Calculated properties

With r²SCAN+rVV10, we obtain for the etch step (*Si)GeH2Cl + HF(g) + H2O(g) → *SiH + GeH2ClF(g) + H2O(g) (HF breaking the last Ge-Si back bond, with H2O as the proton's relay) on Si(111) capped by a monolayer of H, one on each topmost Si (1.15 nm² slab cell) a lower bound on the transition state's imaginary frequency of 223 cm-1. With r²SCAN+rVV10, we obtain for the reaction Si3H8(g) + H* → Si2H5* + SiH4(g) (exchange with a surface group; the molecule's Si atom gives one of its own H atoms to the leaving group, and takes the surface's) at a surface Ge atom on H-covered Ge(110) (in-plane supercell area 1.36 nm²) a lower bound on the transition state's imaginary frequency of 69 cm-1. Calculations on the etch step (*O)3SiH + HF(g) + H2O(g) → (*O)3SiF + H2(g) + H2O(g) (HF replacing H, with H2O as the proton's relay) on α-cristobalite SiO2(101) with 4.9 Si-H per nm² (1.63 nm² cell) with r²SCAN+rVV10 yield a lower bound on the transition state's imaginary frequency of 426 cm-1. Calculations on the etch step (*N)2(*NH)SiCl + H2O(g) → (*N)2(*NH)Si(OH) + HCl(g) (H2O replacing Cl) on β-Si3N4(0001) surface with 6.0 Cl atoms and 6.0 NH groups per nm² (A_cell = 1.50 nm²) with r²SCAN+rVV10 (remark: so low a frequency is only rough) yield a lower bound on the transition state's imaginary frequency of 124 cm-1.